Simulation summary

DFT (r2SCAN) gives an O atom (bonded to 4 Zn; 3.47 Å from the defect) at interstitial H (charge -1; as H on metal; nearest metals Zn at 1.7 Å, Zn at 1.7 Å, Zn at 1.9 Å, Zn at 3.1 Å and Zn at 3.2 Å) in non-crystalline In-Zn oxide of metal composition In:Zn = 1:5 (remark: such values missed their lab check; a learned potential made the glass; usually not the lowest form at this charge) a quadrupole coupling C_Q of ¹⁷O of 2.16 MHz and a field-gradient asymmetry η of 0.77.